Calculated properties

[G0W0@r2SCAN] KCl3 (Pnma): calculated direct–fundamental quasiparticle gap difference (G₀W₀, electron–hole interaction neglected) = 0.09 eV
[G0W0@r2SCAN] LiPbBr3 (R3c): calculated direct–fundamental quasiparticle gap difference (G₀W₀, electron–hole interaction neglected) = 0.11 eV
[G0W0@r2SCAN] NaLiMoO4 (P4_122): calculated direct–fundamental quasiparticle gap difference (G₀W₀, electron–hole interaction neglected) = 0.00 eV
[G0W0@r2SCAN] LaYAl2O6 (P2_1/m): calculated direct–fundamental quasiparticle gap difference (G₀W₀, electron–hole interaction neglected) = 0.07 eV